Simulation summary

* NbWMn4 (space group F-43m), neutral Nb-on-W antisite, 24-atom cell, from the pure elements: DFT (PBEsol) E$_f$ -0.20 eV
* Ag$_2$BeSiS$_4$ (space group No. 82): DFT-LDA computed widest gap in the density of states around E$_F$ 1.950 eV, computed occupied-unoccupied gap 1.950 eV
* SrCu2B2O6 (space group I4/mcm): HSE12s (remark: not the ground state) computed occupied-unoccupied gap 4.778 eV, maximum local spin moment 0.773 Bohr magnetons
* CuNi$_3$S$_8$ (space group No. 148), Zn$_{\mathrm{Ni}}$ center, 1 in 6: HSE06 hybrid DFT spin polarization P close to the Fermi level 95.30 %, total magnetization of the cell 8 Bohr magnetons, maximum local spin moment 1.510 Bohr magnetons
* IrAsTe (space group No. 29): MACE-MPA-0+D3(BJ) (machine-learned potential) volume per atom 19.7 Å^3/atom
* TiAu3Zn2 (space group P4/mmm), Mg substituting for Zn, 1 in 8: HSE06 hybrid DFT DOS near E$_F$ (about ±0.4 eV) 0.329 states/eV per atom, spin polarization P close to the Fermi level 8.12 %, maximum local spin moment 0.975 Bohr magnetons
* Au3In2Sb (space group C2/m): rev-vdW-DF2 (remark: doubtful) DOS near E$_F$ (about ±0.4 eV) 0.389 states/eV per atom
* NiPt$_2$Fe$_3$ (space group No. 12), (100) slab, 19.2 Å film: PBEsol+DMFT maximum long-time d-shell magnetic moment in the paramagnetic phase 2.671 Bohr magnetons, largest instantaneous d-shell moment m$_{inst}$ 2.863 Bohr magnetons
* ordered MoS$_{0.5}$Se$_{0.75}$Te$_{0.75}$ (space group No. 1), As$_{\mathrm{Te}}$ center (site 3 of 3), 1 in 6: MS-B86bl (remark: doubtful: it includes the strain energy of another functional's geometry) substitution energy 0.86 eV
* Mo5B2P (space group I4/mcm): HSE06 hybrid DFT volume per atom 12.2 Å^3/atom
* TlY$_3$ (space group No. 166), Hg$_{\mathrm{Tl}}$ center, under +0.75% of biaxial strain in the (111) plane, 1 in 9: HSE06 hybrid DFT DOS near E$_F$ (about ±0.4 eV) 1.157 states/eV per atom
* BaSr3Pt8Ge2Sb6 (space group Fmm2): SevenNet-l3i5 (machine-learned potential) formation energy per atom -0.79 eV/atom
* Sr$_2$BaTe$_3$ (space group No. 15): DFT (PBEsol) mean electronic dielectric constant ε$_∞$ 6.248, directionally averaged long-wavelength refractive index 2.499
* TaZr$_2$SiC$_4$ (space group No. 156), (11$\bar{2}$0) slab, 5.1 Å film: r2SCAN meta-GGA work function φ 3.48 eV
* V$_2$ZrHfC$_3$N (space group No. 10): PET-OMAD-S (machine-learned potential) volume per atom 10.3 Å^3/atom
* Zn$_{15}$NaO$_{16}$ (space group No. 217): DFT (PBEsol) computed widest gap in the density of states around E$_F$ 0.855 eV, computed occupied-unoccupied gap 0.000 eV
* ZnIr$_4$Fe (space group No. 123), (101) slab, 10.5 Å film: DFT (PBEsol) (remark: not the ground state) computed bandgap 0.00 eV
* MoB$_3$ (space group No. 166), Al$_{\mathrm{B}}$ center, 1 in 24: DFT-LDA (remark: doubtful: it includes the strain energy of another functional's geometry) substitution energy 3.29 eV
* SnMgP (space group No. 166), (10$\bar{1}$1) slab, 7.6 Å film: r2SCAN meta-GGA work function φ 4.24 eV
* TaNb6C2N5 (space group P-6m2), Pb substituting for Nb (site 1 of 3), 5.56% Pb: r2SCAN meta-GGA unit-cell edge length a 2.999 Å, unit-cell edge length c 20.17 Å, average bond length at the dopant site (6 nearest neighbors) 2.480 Å, per-atom volume change ΔV/V$_0$ 1.811 %
* t-Na$_3$SbS$_4$, (001) slab, 10.8 Å film: HSE06 hybrid DFT computed bandgap 3.26 eV
* Rh2Co4Pt (space group R3m), (11-20) surface, 6.5 Å film: r2SCAN meta-GGA surface energy γ 2.19 J/m^2
* Bi$_2$Ba$_5$O$_2$ (space group No. 123), neutral V$_{\mathrm{O}}$ center, 36-atom cell, from the pure elements: SevenNet-l3i5 (machine-learned potential) E$_f$ 4.33 eV
* MoAgLiO$_4$ (space group No. 82), (100) slab, 12.6 Å film: TM E$_{vac}$ − E$_{VBM}$ 6.94 eV
* anti-rutile Ti$_2$N, Hf$_{\mathrm{Ti}}$ center, 6.25% Hf: r2SCAN+SOC DOS near E$_F$ (about ±0.4 eV) 0.468 states/eV per atom
* ordered Mg$_{0.5}$Zn$_{0.5}$Zr$_2$ (space group No. 123): DFT (PBEsol) volume per atom 20.8 Å^3/atom
* Rb$_2$Te$_5$ (space group No. 12), (110) slab, 13.5 Å film: optB88-vdW E$_{vac}$ − E$_{CBM}$ 2.89 eV
* WO$_2$Cl$_2$ (space group No. 9), two-dimensional structure, 3 layers: rVV10 cleaving energy 0.23 J/m^2
* USiS (space group No. 129): r2SCAN+SOC DOS near E$_F$ (about ±0.2 eV) 0.614 states/eV per atom, maximum local spin moment 1.686 Bohr magnetons, largest absolute orbital contribution to an atom's magnetic moment 1.396 Bohr magnetons
* Ni$_2$PdCo (space group No. 123), (110) slab, 9.1 Å film: HSE06 hybrid DFT (remark: doubtful: the run may have ended in a false, metastable or unconverged electronic or spin state) magnetic moment per atom 1.05 μB/atom
* alpha-As2Te3 (space group C2/m), Mo substituting for As (6-fold site), 25% Mo: PBEsol+DMFT maximum long-time d-shell magnetic moment in the paramagnetic phase 0.665 Bohr magnetons, largest instantaneous d-shell moment m$_{inst}$ 1.949 Bohr magnetons
* SnTaTi$_2$ (space group No. 123): DFT (PBEsol) volume per atom 17.6 Å^3/atom